Formula  Symmetry  System  Theory  Remark  Result
Cu2Si  P4/nmm, tetragonal  lattice fixed to that of Ni2Si  r2SCAN meta-GGA  -  out-of-plane (c-axis) ρλ product 10.41 10⁻¹⁶ Ω m²
SrGeSSe  P4/mmm, tetragonal  -  r2SCAN meta-GGA  -  mh* (harmonic average over directions) 0.124 m_e
SrSn2TeS2  C2, monoclinic  -  DFT (PBEsol)  -  V/N 27.5 Å³/atom
Zr3Se2SH3Cl3  Cm, monoclinic  -  r2SCAN meta-GGA  doubtful: it includes the strain energy of another functional's geometry  formation enthalpy -1.49 eV/atom
SrGa4Se7  C2/c, monoclinic  -  r2SCAN meta-GGA  doubtful  mh* (harmonic average over directions) 1.148 m_e
Li3IrO4  Cmmm, orthorhombic  -  DFT (PBEsol)  not the ground state  S-wave velocity of the polycrystalline material 2.831 km s⁻¹; Debye temperature derived from elastic moduli 452.3 K
alpha-GaN  -  (10-10) plane strained biaxially by +3%  GAM  -  softest optical mode frequency at q = 0 (negative if unstable) 134.6 cm^-1
BaZnIn3  I4mm, tetragonal  -  DFT-LDA  -  V/N 25.5 Å³/atom
Fr2AgGaF6  Fm-3m, cubic  (111) plane strained biaxially by +1.5%  DFT (PBEsol)  -  calculated minimum direct band gap 2.511 eV
Ta2Nb2Pt  Cm, monoclinic  -  PET-OMat-S (machine-learned potential)  -  Hill-averaged shear modulus GH 58.57 GPa; E_Hill 159.6 GPa; maximum zone-centre vibrational frequency of the computational cell 213.4 cm^-1; mixing energy relative to Nb4Pt and Ta4Pt in the C2/m structure 1.296 meV atom⁻¹; Poisson's ratio (Voigt–Reuss–Hill average) 0.362; vL (polycrystal) 4.400 km s⁻¹
Hg4CdSSe4  Imm2  -  DFT (PBEsol)  -  Hill-averaged shear modulus GH 14.83 GPa; E_Hill 40.70 GPa; Poisson's ratio (Voigt–Reuss–Hill average) 0.372; vL (polycrystal) 3.125 km s⁻¹; S-wave velocity of the polycrystalline material 1.411 km s⁻¹; Debye temperature derived from elastic moduli 155.7 K
In3GaAs3Bi  R3m, rhombohedral  -  DFT (PBEsol)  -  C44 21.61 GPa; Poisson's ratio (Voigt–Reuss–Hill average) 0.298; vL (polycrystal) 3.712 km s⁻¹; S-wave velocity of the polycrystalline material 1.991 km s⁻¹; Debye temperature derived from elastic moduli 215.4 K
BaCaAuGa  R3m, rhombohedral  -  r2SCAN meta-GGA  -  ρ 5.351 g/cm^3; mean nearest-neighbour distance 2.964 Å; a-axis length 4.594 Å; lattice parameter c 22.62 Å; mean Au-site bond distance (CN = 3) 2.652 Å
SrCu2O3  Pmmn, orthorhombic  [001] axis strained by -1.5%, remaining dimensions unchanged  PBEsol+DMFT  -  largest screened d-shell local moment in the paramagnetic phase 0.789 Bohr magnetons; largest instantaneous d-shell magnetic moment 0.918 Bohr magnetons
Rb2MgZnSTe2  Cm, monoclinic  lattice fixed to that of K2MgZnSTe2  HSE06 hybrid DFT  -  calculated minimum direct band gap 3.164 eV
ordered AlP0.75As0.25  R-3m, rhombohedral  -  HSE06 hybrid DFT  -  V/N 16.5 Å³/atom